Calculated properties

- CoIn2 (Cmc21), at a pressure of 7.5 GPa: HSE06 (remark: doubtful: it includes the strain energy of another functional's geometry) enthalpy relative to the Fddd phase 101.6 meV/atom